Simulation summary

In experiments on undoped CdTe (zinc blende, F-43m), the band gap is 1.5 eV. Calculations on a Cd_{Te}[0] center in cadmium telluride (CdTe) (P3m1, No. 156) (supercell of 36 atoms) with revPBE+D3(BJ) yield a computed widest DOS gap near the Fermi level EF of 0.908 eV and a computed occupied-unoccupied gap of 0.000 eV. With GGA-PBE, we obtain for Ga substituting for Zn in NaZnAs (P4/nmm) (1 in 8) (remark: doubtful: it includes the strain energy of another functional's geometry) a ΔE_sub of 0.5 eV. With PET-OMat-S+D3(BJ) (machine-learned potential), we obtain for a Li_{Ga}[0] center in lithium gallium sulfide (LiGaS2) (P3m1, No. 156) (36-atom host supercell, chemical potentials taken from the elemental phases) an E_form of 0.7 eV. Calculations on WMoTe4 (P-6m2, No. 187) with PBE0@PBE yield a computed widest DOS gap near the Fermi level EF of 1.803 eV and a computed occupied-unoccupied gap of 1.803 eV.